Computed values

| Crystal | Symmetry | Case | Functional | Result |
|---|---|---|---|---|
| Ag2In2Se3Te | C2 | Br substituting for Te, 1 in 4 | optPBE-vdW | substitutional energy -0.27 eV |
| ordered Bi2S2.5Se0.5(0 1 0) slab | C2/m, No. 12 | thickness t = 6.1 Å | DFT (LDA) | VBM depth below vacuum 5.53 eV |